Calculated properties

compound & space group & system & functional & remark & result \\
\hline
HNEt2 adsorbed on bare anatase TiO2(101) & - & coverage 0.86 per nm², intact & r2SCAN+rVV10 & - & net Bader charge on the adsorbate 0.12 e; vacuum level shift on adsorption -0.86 eV \\
N_O in an amorphous-ZrO2 stack with TiN(001) electrodes on both sides & - & 2.1 Å from the electrode's outer plane at interface 1, at a site bonded to 1 Ti + 3 Zr, 8.6×10¹³ per cm² & HSE & one site in one model; includes another atom's leaving its site & number of Bader electrons that the electrode gains from the defect 0.36; Bader charge of the N atom -1.73 e \\
amorphous Al2O3 with 7.2 OH per nm² & - & reaction O-H* + WF6 → O-WF5* + HF at a full inhibitor layer of acetic acid (bound by AcOH + OH* → C2H3O2* + H2O; 5.4 per nm²), 1.11 nm² cell, gas at 10 Pa & transition-state theory on optB88-vdW//r2SCAN+rVV10 & not checked against measurements; an unconfirmed saddle; one patch of a glass that a learned potential made; the reference layer relaxed to a lower form; the slab has a lower form; with estimated vibrations & log10 of the net rate per site in s⁻¹, ignoring competing reactions (250 °C) -21.1; log10 of the net rate per site in s⁻¹, ignoring competing reactions (400 °C) -16.6; log10 of the net rate per site in s⁻¹, ignoring competing reactions (550 °C) -13.7 \\
m-hafnium oxide & - & Br_O, on the O site with 3 Hf neighbours at a mean 2.08 Å, net spin 1 μB at charge 0 and 0 μB at charge -1 & DD-r2SCAN & such values missed their lab check & relaxation energy (charge 0, from the geometry of charge -1) 0.73 eV; Huang Rhys factor (charge 0, from the geometry of charge -1) 18; effective phonon energy (charge 0, along the 0/-1 configuration coordinate) 30 meV; relaxation energy (charge -1, from the geometry of charge 0) 0.59 eV; Huang Rhys factor (charge -1, from the geometry of charge 0) 14; effective phonon energy (charge -1, along the 0/-1 configuration coordinate) 28 meV \\
C substituting for Si at the coincidence interface of Si-terminated NiSi2(111) with Ti-terminated TiN(111) & - & one solute atom per 0.88 nm², matched at 7:12 surface cells, rotated by 10.9°, TiN strained by -2.8% and -2.8% & RPBE & the same calculation in r2SCAN missed its lab check; an idealized interface, with no sites tried inside the TiN; the conductor would break within itself first & Rice-Wang change in the work of separation per solute atom (negative if embrittling) (solute on the NiSi2 fracture surface) 1.62 eV \\
gas-phase reaction CH3F → CHF + H2 & - & - & transition-state theory on ωB97M(2)//ωB97M-V with Lindemann falloff & the same calculation in ωB97M-V missed its lab check on main-group rates & log10 of the rate constant in s⁻¹ (300 °C, in 100 Pa of N2) -24.3 \\
the aqueous cleavage of the Ge-Si bond of Ge(OSiH3)(SiH3)2-SiH3 (a cluster model of SiGe under its native oxide) by water & - & 3 further explicit waters, in pure water, direct path with no adduct & LC-ωPBE-D3(BJ)/SMD//B3LYP-D4 & this method missed its lab check & Gibbs energy of the reactant complex relative to the separated reactants (25 °C) 20.8 kJ/mol; Gibbs energy of the transition state relative to the separated reactants (Ge-O forms, Ge-Si breaks and H transfer, 25 °C) 173.3 kJ/mol; Gibbs energy of the product complex relative to the separated reactants (25 °C) 5.9 kJ/mol \\
Ru & P63/mmc & randomly placed Al atoms on Ru sites, 3.1 per 100 lattice sites, atoms at rest, averaged over directions & LDA + Kubo-Greenwood on PBEsol geometries & not checked against measurements & residual resistivity 19.8 μΩ cm; residual resistivity per defect concentration 6.3 μΩ cm per % of sites \\
amorphous InZnO_x (In/Zn = 1/3) & - & Zn atom (bonded to 3 O and 1 H; to 4 O without the defect; 1.68 Å from the defect) at an O vacancy holding one H (charge +1; as H on metal; the missing O was bonded to 1 In and 3 Zn; nearest metals Zn at 1.9 Å, Zn at 1.9 Å, Zn at 2.5 Å, In at 2.7 Å and In at 3.3 Å) & LAK on r2SCAN geometries & such values missed their lab check; a learned potential made the glass; the structure isn't a minimum in HSE06 & quadrupole coupling C_Q of ⁶⁷Zn 16.2 MHz \\
initially bare Al(110), after adsorbing 1.1 I per nm² & - & 0.90 nm² cell & RPBE//r2SCAN+rVV10 & r2SCAN+rVV10 missed its lab check on level shifts & work function 4.14 eV; change in work function from the unmodified surface 0.11 eV \\
aqueous-phase scission of the silicon–nitrogen bond in Si(CH3)3-NHSiH3 (a molecular model for SiCN) by the OH⁻ ion & - & 3 further explicit waters, etchant at 1 mol/L, associative path & ωB97M-V/SMD//B3LYP-D4 & this method missed its lab check; ωB97M-V's Si-N barriers are far below those from measured etch rates & gas-phase electronic part of the Gibbs energy barrier at 25 °C -23.1 kJ/mol; continuum solvation part of the Gibbs energy barrier at 25 °C 47.6 kJ/mol; zero-point part of the Gibbs energy barrier at 25 °C 8.0 kJ/mol; thermal enthalpy part of the Gibbs energy barrier at 25 °C -4.4 kJ/mol; entropic (-TΔS) part of the Gibbs energy barrier at 25 °C 64.5 kJ/mol \\
gaseous TiO(OH)2 & - & name: dihydroxooxotitanium & ωB97M-V//ωB97X-D3(BJ) & - & O 2p share of the orbital emptied by vertical ionization 84 %; Ti 3d share of the orbital emptied by vertical ionization 13 %; root-mean-square radius of the orbital emptied by vertical ionization 1.1 Å \\
wurtzite Al0.75Sc0.25N doped with Zr (6.25% of cation sites), charge-compensated by cation vacancies (2.08% of cation sites) & - & (0001) film at +2% biaxial strain, one quasi-random Al32Sc12Zr3N48 cell & r2SCAN+rVV10 & - & mean Born effective charge of Al (perpendicular to c) 2.66 e; mean Born effective charge of Al (along c) 2.83 e; mean Born effective charge of Sc (perpendicular to c) 2.98 e; mean Born effective charge of Sc (along c) 3.46 e; mean Born effective charge of Zr (perpendicular to c) 3.85 e; mean Born effective charge of Zr (along c) 4.70 e \\
ion-pair production in the gas phase (e + WO2S → WOS⁺ + O⁻ + e) & - & - & r2SCAN-D4//ωB97X-D3(BJ) & not checked against measurements & thermochemical threshold energy at 0 K 13.39 eV \\
amorphous InGaZnO4 (cooled at 270 K/ps) & - & O atom (bonded to 1 In and 2 Ga at 1.87 to 2.13 Å), defect-free, quenched sample 3 & r²SCAN & such values missed their lab check; a learned potential made the glass & quadrupole coupling C_Q of ¹⁷O 3.87 MHz; field-gradient asymmetry η 0.33 \\
amorphous SiO2 with 4.1 OH per nm² & - & reaction Ru(tmm)(CO)3 → Ru(tmm)(CO)2* + CO (Ru(tmm)(CO)3 = tricarbonyl(trimethylenemethane)ruthenium) at a full inhibitor layer of (tert-butyl)(dimethylamino)dimethylsilane (bound by SiMe2(tBu)(NMe2) + H* → SiC6H15* + C2H7N; 2.1 per nm²), 1.45 nm² cell & rev-vdW-DF2//r2SCAN+rVV10 & not checked against measurements; one patch of a glass that a learned potential made; the slab has a lower form & reaction energy (from the separated reactants to the adsorbed products) 1.76 eV; reaction energy (from the separated reactants to the separated products) 1.54 eV \\
the gas-phase abstraction Ru(PhEt)(chd) + OH → Ru(cyclo[C(CHCH3)CHCHCHCHCH])(chd) + H2O & - & PhEt: ethylbenzene, chd: 1,3-cyclohexadiene & transition-state theory with Eckart tunneling on ωB97M-V//ωB97X-D3(BJ) & not checked against measurements; in ωB97M-V at 300 °C it's limited by collisions, so only an upper bound; overstated, as the saddle lies below the reactants; a second search found a slower path, over a saddle & log10 of the reaction probability per collision (100 °C, high-pressure limit) 0.0; log10 of the reaction probability per collision (200 °C, high-pressure limit) 0.0; log10 of the reaction probability per collision (300 °C, high-pressure limit) -0.2; log10 of the reaction probability per collision (400 °C, high-pressure limit) -0.5 \\
dissociation of adsorbed CF3C(O)2CHC(O)CF(O)O into adsorbed CF3C(O)2CHC(O)CFO and O on Cu(111) & - & - & rev-vdW-DF2 & - & C-O distance in the transition state (breaking bond) 1.70 Å; magnitude of the transition state's imaginary frequency (rigid slab) 288 cm-1; net Bader charge on the adsorbate in the transition state -2.85 e; zero-point correction to the forward barrier -0.01 eV \\
Si(001)-(2×1):H with non-rebonded SB steps & - & reaction BH3(g) + H* → BH2* + H2(g) (exchange with a surface group; the two bonds swap partners) at a surface Si atom at a step's edge, 4.73 nm² cell & RPBE//r2SCAN+rVV10 & not checked against measurements; a higher saddle may lie on the way; the saddle covers only a later part of the step & activation barrier (from the adsorbed state) 0.77 eV; transition-state energy (relative to the separated reactants) 0.40 eV; reverse barrier (from the adsorbed products) 0.34 eV \\
rutile-type TiO2 with 2 substitutional Al on the Ti sublattice and 1 vacancy on the O sublattice per 8-formula-unit cell & - & lowest arrangement found, (101) film clamped to the lattice of SnO2, space group P1, the ideal rutile cell's axes & r2SCAN+rVV10 & this method missed its lab check; the cell is polar, so this may be a frozen ferroelectric's response; r2SCAN+rVV10 missed a lab check of how strain shifts anatase's soft mode; undoped rutile TiO2 comes out much too soft & soft-mode frequency along a 106 cm-1; soft-mode frequency along b 106 cm-1; soft-mode frequency along c 106 cm-1; soft-mode share of the ionic permittivity along a 0.19; soft-mode share of the ionic permittivity along b 0.30; soft-mode share of the ionic permittivity along c 0.64 \\
amorphous InZnO_x (In/Zn = 1/2) & - & In atom (bonded to 6 O at 2.09 to 2.36 Å), defect-free, quenched sample 1 & LAK on r2SCAN geometries & such values missed their lab check, which had only other elements; a learned potential made the glass & quadrupole coupling C_Q of ¹¹⁵In 265 MHz \\
a-InGaZnO (In:Ga:Zn = 4:1:1) & - & O atom (bonded to 1 In, 1 Ga and 1 Zn; 3.54 Å from the defect) at interstitial H (charge +1; as a hydroxyl; nearest metals In at 2.3 Å, In at 2.6 Å, Zn at 2.6 Å, In at 2.6 Å and In at 2.8 Å) & HSE06 on r2SCAN geometries & such values missed their lab check; a learned potential made the glass & quadrupole coupling C_Q of ¹⁷O 4.12 MHz \\
indium adatom on a free-standing trigonal-prismatic (2H) WSe2 monolayer & - & - & rev-vdW-DF2 & such values missed their lab check & transition level above valence band (+1/0) 1.04 eV; transition level below conduction band (+1/0) 0.56 eV; transition level relative to the vacuum level (+1/0) -4.27 eV; transition level above valence band (0/-1) 1.84 eV; transition level below conduction band (0/-1) -0.24 eV; transition level relative to the vacuum level (0/-1) -3.48 eV \\
alpha-silicon nitride & - & Al_Si, on the 6c site with 4 N neighbours at a mean 1.73 Å, in the growth that favours it most, with chemical potentials relative to the elements of -2.23 eV for Al and -1.6 eV for Si & r2SCAN with HSE06 band edges & not checked against measurements & formation energy with Fermi level at valence band top (charge -1) 3.12 eV; formation energy with Fermi level in mid gap 0.06 eV \\
rutile-type TiO2 with 1 substitutional Mg on the Ti sublattice and 1 vacancy on the O sublattice per 8-formula-unit cell & - & lowest arrangement found, (101) film clamped to the lattice of IrO2, space group P1, the ideal rutile cell's axes & GGA-PBEsol & not checked against measurements; for one orientation of the dopants; the cell is polar, so this may be a frozen ferroelectric's response; undoped rutile TiO2 comes out much too soft; includes local shifts around the defects & ionic polarization from formal charges 15.7 μC/cm² \\
Ni adatom defect in free-standing monolayer InSe & - & - & dielectric-dependent range-separated hybrid r2SCAN & the defect holds the carrier little better than the perfect sheet does; such values missed their lab check & transition level above valence band (+2/+1) -0.06 eV; transition level below conduction band (+2/+1) 3.24 eV; transition level relative to the vacuum level (+2/+1) -7.01 eV \\
cubic boron phosphide & - & Sb_P, neutral, 1e20 defects/cm³ & r2SCAN + T-matrix and Boltzmann transport & this method missed its lab check & mean phonon-defect scattering rate from the mass change alone (1.5 THz) 0.35 ns⁻¹; mean phonon-defect scattering rate from the mass change alone (2 THz) 1.3 ns⁻¹; mean phonon-defect scattering rate from the mass change alone (3 THz) 11 ns⁻¹; mean phonon-defect scattering rate from the mass change alone (4 THz) 110 ns⁻¹; mean phonon-defect scattering rate from the mass change alone (6 THz) 170 ns⁻¹; mean phonon-defect scattering rate from the mass change alone (8 THz) 79 ns⁻¹ \\
1T-HfSe2 monolayer, free-standing, with adjacent upper-face and lower-face Se vacancies at minimum separation and one Ir atom & - & where it lands & r2SCAN+rVV10 & - & Bader charge of Ir -1.21 e; shortest Ir-Hf distance 2.52 Å \\
O vacancy near the interface of Al2O3 on cation-terminated In0.5Ga0.5As(001) & - & 0.8 Å into the amorphous Al2O3 from interface 2, the lower cation-terminated (001) face of In0.5Ga0.5As against Al2O3, at a site bonded to 1 Al + 1 Ga + 1 In & TASK & one site in one model; includes a wider rearrangement of the stack; the same calculation in HSE06 missed its lab check & effective correlation energy U (charge 0) 1.31 eV; effective correlation energy U (charge -1) 0.12 eV \\
the reaction Mo(C2H4)F4* → MoF4* + C2H4* on Mo(110) & - & - & rev-vdW-DF2 & this method missed its lab check; the saddle has no imaginary mode on a rigid slab & activation barrier from the adsorbed reactant 0.75 eV \\
a-InGaZnO (In:Ga:Zn = 2:1:1) & - & In atom (bonded to 5 O; 3.18 Å from the defect) at interstitial H (charge +1; as a hydroxyl; nearest metals Zn at 2.5 Å, In at 2.7 Å, In at 2.8 Å, In at 3.2 Å and In at 3.2 Å) & HSE06 on r2SCAN geometries & such values missed their lab check, which had only other elements; a learned potential made the glass & quadrupole coupling C_Q of ¹¹⁵In -110 MHz \\
gas-phase reaction e + C6F12O → CF3CFC(O)CF(CF3)2⁺ + F + 2e with rearrangement of the fragment ion & - & parent molecule: perfluoro(2-methyl-3-pentanone) & PBE0-D3(BJ)//ωB97X-D3(BJ) & - & thermochemical threshold energy at 0 K 13.78 eV \\